Crystal  Space group  Case  Theory  Remark  Result
HfSiO4  I41/amd  P on Si's site next to interstitial H, charge -2, C1 symmetry, local vibrational mode: the 2nd highest of 2, a bend or wag of H across its bonds to Si and Si  r2SCAN  the structure may be metastable in r2SCAN  harmonic wavenumber ν̃ 1390 cm^-1
the gas-phase dissociative electron attachment e⁻ + SiHClBr → SiHCl + Br⁻  -  -  ωB97M-V//ωB97X-D3(BJ)  not checked against measurements  Eth (thermochemical, 0 K) -0.76 eV
cubic Cu  Fm-3m  Zn replacing Cu at the peak of the γ-surface path for a 1/6[11-2] displacement on (111)  r2SCAN  -  net atomic charge of Zn from Bader analysis, site nearest the fault plane 0.24 e; d_min(Zn–X) at the site nearest the fault plane, X = any neighboring atom 2.486 angstrom; zinc Bader net charge away from the fault (bulk-like site) 0.24 e; dNN(Zn) far from the fault 2.544 angstrom; relaxation volume at a bulk-like site far from the fault plane 1.8 Å3
c-Si  -  substitutional Y (Y_Si), charge 0, spin 1/2, about C1 symmetry, nucleus: Si with 4 Si at 2.36 to 2.37 Å, 3.07 Å from the atom with the most spin, mean of 2 alike  HSE06  sensitive to the k-mesh; the isotropic part lacks core polarization  isotropic ²⁹Si hyperfine parameter A_iso -32.4 MHz; A_dip(²⁹Si) (A∥ = A_iso + 2A_dip) -1.65 MHz
aqueous conversion of [Mg(C2O4)(H2O)4] (octahedral, singlet, ligand bound by 2 carboxyl O) to [Mg(C2O4)(H2O)5] (octahedral, singlet, ligand bound by 1 carboxyl O)  -  balanced by liquid water; ligand, in any protonation state: oxalate  r²SCAN-D4/SMD//B3LYP-D4 with no outer waters  not checked against measurements  standard Gibbs energy change at 25 °C 26.6 kJ mol⁻¹
layered hexagonal (held flat) Al0.67Sc0.33N with Ga on 8.33% of the cation sites  -  clamped to the wurtzite phase's (0001) plane at -1% biaxial strain, one quasi-random Al28Sc16Ga4N48 cell  PBEsol  not checked against measurements  energy referenced to the wurtzite film 272.9 meV per formula unit
wurtzite GaN with B on 16.7% of the cation sites  -  (0001) film at -1% biaxial strain, one quasi-random Ga40B8N48 cell, lowest unconstrained path found for polarization reversal in 48 formula units  HSE06 on r²SCAN+rVV10 geometries  not checked against measurements  energy barrier to polarisation reversal, ΔEb 104.6 meV per formula unit
clean ruthenium (0001) surface  -  tricarbonyl(trimethylenemethane)ruthenium adsorbed on a full inhibitor layer of trimethylamine (bound by NMe3 → C3H8N* + ½ H2; 3.2 per nm²), less one molecule per cell,, 1.57 nm² slab cell, gas phase at 10 Pa  transition-state theory on rev-vdW-DF2//r²SCAN+rVV10  not checked against measurements; it binds more strongly between the inhibitors; with estimated vibrations  log10(θ) at adsorption-desorption equilibrium for the intact molecule, 250 °C, reactions ignored -8.1
low quartz (O2Si)  -  O-site C (C_O), spin-polarized, total moment 1 μB at charge state +1 and 2 μB at charge state 0, not the lowest-energy structure but a metastable one at charge state 0  HISS  one charge is never the lowest (negative U); one vibration describes it poorly; from an extrapolated curve; such values missed their lab check  electron–phonon coupling strength (Huang–Rhys factor) in charge state 0, from the geometry of charge state +1 190
polar orthorhombic (Pca21) ZrO2 with Gd on 6.25% of the cation sites and Nb on 6.25% of the cation sites  -  stress-free, one quasi-random Zr28Gd2Nb2O64 cell, single domain, axis 1 the long one and 3 along the polarization as counted from fluorite  r2SCAN  not checked against measurements  elastic tensor component C44 82 GPa; elastic tensor component C55 77 GPa; elastic tensor component C66 114 GPa
splitting of Rh(CO)4* into co-products Rh(CO)3* and CO* on the (111) face of rhodium  -  -  r²SCAN+rVV10//rev-vdW-DF2  the same calculation in rev-vdW-DF2 missed its lab check; a ligand is bound by another atom than usual; no saddle, as the path falls straight to the products; the slab's lower magnetic state isn't used  top of the proposed energy profile, referenced to the adsorbed reactant 0.03 eV
amorphous Si3N4 with 4.3 NH2 and 4.3 NH per 100 Å² of surface  -  bis(ethylbenzene)molybdenum adsorbed, simulation cell cross-section 1.16 nm²  r²SCAN+rVV10  not checked against measurements; a structure isn't fully relaxed; crowded by its periodic images; one patch of a glass that a learned potential made; the slab has a lower form  molecular ΔE_ads (negative for binding) -1.02 eV
O-vacancy defect in a-InGaZnO4 cooled at 270 K ps⁻¹  -  sample-averaged value  HSE06 + transition-state theory with r²SCAN prefactors  a learned potential made the glass; not checked against measurements  log10 of the defect diffusivity in cm²/s, charge +2, 100 °C -20.8; log10 of the defect diffusivity in cm²/s, charge +2, 200 °C -16.6; log10 of the defect diffusivity in cm²/s, charge +2, 300 °C -13.9; log10 of the defect diffusivity in cm²/s, charge +2, 400 °C -12.1
hexagonal Ti  P63/mmc  under uniaxial tension along [2-1-10], all other stress components relaxed  RPBE  the same calculation in r2SCAN missed its lab check; in r2SCAN the structure is unstable, or nearly so, even before it's strained; sensitive to the electronic smearing; earlier instabilities weren't tested  theoretical tensile strength, taken at the first true-stress peak 3.99 GPa
second intermediate in the aqueous cleavage of the P-O bond of PO(OH)2-OPO(OH)2 (a cluster model of phosphosilicate glass) by HF with H3O⁺  -  3 further explicit waters, etchant at 1 mol/L, its parts already together, associative path; at this point: adduct  B3LYP-D4/C-PCM  -  P–O(leaving group) distance 1.694 angstrom; new P–F bond length 1.673 angstrom; angle between the newly bound group and the leaving group at the reaction center 179 degrees
adsorbate-free W(110)  -  C atom (bonded to 2 H and 2 C; one of 2 alike) of intact adsorbed BuOH, adsorbed at a surface density of 0.88 × 10¹⁴ per cm²  PBEsol ΔSCF on r²SCAN+rVV10 geometries  not checked against measurements  core-level C 1s binding-energy shift (relative to C bonded to 2 H and 2 C in gaseous BuOH, 1.52 and 1.52 Å from its heavy neighbours, after adding the adsorbate-free surface's work function) -0.52 eV
gaseous Mo(C2H4)(CO)2  -  name: dicarbonyl(ethylene)molybdenum  ωB97M-V//ωB97X-D3(BJ)  not checked against measurements  vertical ionization potential 7.34 eV; vertical electron affinity 0.84 eV; adiabatic electron affinity 0.97 eV; anion vertical electron detachment energy (VEDE) 1.62 eV
alpha-Al2O3  -  Al-site Ga (Ga_Al), charge -1, spin 1/2, about C3 symmetry, nucleus: O with 4 Al at 1.82 to 2.03 Å, 4.2 Å from the atom with the most spin, mean of 3 alike  PBEsol on HSE06 geometries  this charge is never the stable one; the sign means little, as η is near 1  ¹⁷O CQ 2.02 MHz
H2O on clean Co(0001)  -  molecularly adsorbed at 1.19 per nm²  rev-vdW-DF2  the same calculation in r2SCAN+rVV10 missed its lab check  adsorbate binding energy Eb (more negative = stronger binding) -0.43 eV
zircon (O4SiZr)  -  Si-site P (P_Si), charge +1, atom: Zr with 8 O at 2.12 to 2.36 Å, 3.0 Å from the defect  PBEsol ΔSCF on r²SCAN geometries  such values missed their lab check, which had only other elements  Zr 3d core-level binding energy shift from the defect-free crystal 0.41 eV
rutile O2Ti  P42/mnm  Ti-site Ga (Ga_Ti), charge +1, spin 1, about Cs symmetry, nucleus: Ti with 6 O at 1.83 to 2.13 Å, 2.12 Å from the atom with the most spin  HSE06  -  integrated p spin density inside the atomic PAW sphere -0.006 electrons; atomic d spin population ρd (PAW sphere) -0.033 electrons
AsFCl2 → AsFCl + Cl (gas phase)  -  -  ωB97M-V//ωB97X-D3(BJ)  not checked against measurements  bond dissociation energy at 0 K 3.31 eV
gaseous Co(allyl)(CO)  -  name: (allyl)(carbonyl)cobalt  ωB97M-V//ωB97X-D3(BJ)  the singlet is spin-contaminated, so the true gap is probably about twice this  E(singlet) − E(triplet) 0.40 eV
amorphous indium gallium zinc oxide with an atomic ratio of In:Ga:Zn = 3:1:1  -  Ga atom (neighbours O at 1.81, 1.85, 1.87 and 1.95 Å; nearest metal In at 2.96 Å), pristine, quenched model 4  LAK ΔSCF on r²SCAN geometries  not checked against measurements; a learned potential made the glass  gallium 2p core-level binding energy minus its mean value in the film without defects 0.53 eV